{"compound": "cubic Zr2C", "space_group": "Fd-3m", "method": "r2SCAN", "density of states within about 0.4 eV of the Fermi energy [states/eV per atom]": 0.397}
{"compound": "Hf2C", "space_group": "Fd-3m", "method": "PBEsol", "density of states within about 0.4 eV of the Fermi energy [states/eV per atom]": 0.383, "isotropic shear modulus μ (Hill approximation) [GPa]": 86.62, "VRH Young's modulus [GPa]": 219.3, "elastic stiffness constant C11 [GPa]": 228.7, "elastic stiffness constant C12 [GPa]": 120.1, "elastic stiffness constant C44 [GPa]": 118.5}
{"compound": "TaMo2 intermetallic", "space_group": "P4/mmm", "method": "r2SCAN", "density of states within about 0.4 eV of the Fermi energy [states/eV per atom]": 0.522}
{"compound": "Ir4Cu intermetallic", "space_group": "I4/m", "method": "WC", "density of states within about 0.4 eV of the Fermi energy [states/eV per atom]": 0.939}